DFT results

Formula & Symmetry & Theory & Remark & Ge$_{4}$S$_{2}$SeTe–Ge$_{4}$O$_{2}$SeTe mixing energy (Pm endmembers as reference) [meV/atom] \\
\hline
monoclinic Ge$_{4}$SOSeTe & Pm & MS2 & doubtful: it includes the strain energy of another functional's geometry & 27.95 \\